Computed values

DD-PBE0 on HSE06 geometries gives Mg_In–Ga_In in bixbyite indium oxide (charge 0, spin 1/2, on the In site with 6 O at a mean 2.18 Å and the In site with 6 O at a mean 2.19 Å, about C1 symmetry, nucleus: In with 6 O at 2.11 to 2.33 Å, 2.33 Å from the atom with the most spin) (remark: a lower, rearranged state exists; the isotropic part lacks core polarization) an indium-115 isotropic HFC constant of -51.1 MHz and a ¹¹⁵In anisotropic HF coupling A_aniso (A∥ = A_iso + 2A_aniso) of -2.45 MHz.

DD-PBE0 on HSE06 geometries gives W on In's site next to interstitial F in InGaZnO4 [P2/m] (Ga and Zn ordered in rows, charge +1, spin 1/2, on the In site with 6 O at a mean 2.19 Å, about Cs symmetry, nucleus: In with 6 O at 2.12 to 2.32 Å, 3.32 Å from the atom with the most spin, mean of 2 alike) (remark: sensitive to the k-mesh; rough, as it's sensitive to the k-mesh; the isotropic part lacks core polarization) an indium-115 isotropic HFC constant of 19.7 MHz and a ¹¹⁵In anisotropic HF coupling A_aniso (A∥ = A_iso + 2A_aniso) of 0.51 MHz.

PBEsol on HSE06 geometries predicts that Zr_Hf–In_Hf in monoclinic hafnium oxide (charge 0, spin 1/2, about C1 symmetry, nucleus: In with 7 O at 2.09 to 2.49 Å, part of the defect, 2.49 Å from the atom with the most spin) (remark: the isotropic part lacks core polarization) has an indium-115 isotropic HFC constant of -73.5 MHz and a ¹¹⁵In anisotropic HF coupling A_aniso (A∥ = A_iso + 2A_aniso) of 2.61 MHz.

r2SCAN on HSE06 geometries gives Zn_Ga–In_Ga in gallium nitride (GaN) (charge 0, spin 1/2, about Cs symmetry, nucleus: In with 4 N at 2.10 to 2.12 Å, part of the defect, 5.0 Å from the atom with the most spin) (remark: the isotropic part lacks core polarization) an indium-115 isotropic HFC constant of -87.9 MHz and a ¹¹⁵In anisotropic HF coupling A_aniso (A∥ = A_iso + 2A_aniso) of 7.25 MHz.

DD-PBE0 on HSE06 geometries predicts that S_P–O_P in indium phosphide (InP) (charge +1, spin 1/2, about Cs symmetry, nucleus: In with 1 O at 2.31 Å, 2 P at 2.58 Å and 1 S at 2.72 Å, with the most spin) (remark: this charge is never the stable one; the isotropic part lacks core polarization) has an indium-115 isotropic HFC constant of 1988 MHz and a ¹¹⁵In anisotropic HF coupling A_aniso (A∥ = A_iso + 2A_aniso) of 26.7 MHz.